Computed values

crystal	space group	case	functional	isotropic ¹⁴N hfcc [MHz]	nitrogen-14 anisotropic hyperfine parameter (A∥ − a)/2 [MHz]	N↑ − N↓ in the atom's Voronoi cell [electrons]
wurtzite AlN	P63mc	Ca on Al's site next to Y on Al's site, charge +1, spin 1, about Cs symmetry, nucleus: N with 4 Al at 1.86 to 1.90 Å, 2.79 Å from the atom with the most spin, mean of 2 alike	DD-PBE0 on HSE06 geometries	1.85	1.66	0.058